{"formula": "AuCu2La3Mg3Zn3", "sg": "No. 44", "xc": "PET-OMat-S (machine-learned potential)", "volume per atom [A^3/atom]": 22}
{"formula": "Hf3MgN4", "sg": "No. 221", "xc": "vdW-DF3-opt1", "volume per atom [A^3/atom]": 11}
{"formula": "K2H6GeO6", "sg": "R-3", "xc": "DFT-PBEsol", "volume per atom [A^3/atom]": 9}
{"formula": "NbW3", "sg": "No. 123", "xc": "DFT-PBEsol", "volume per atom [A^3/atom]": 16}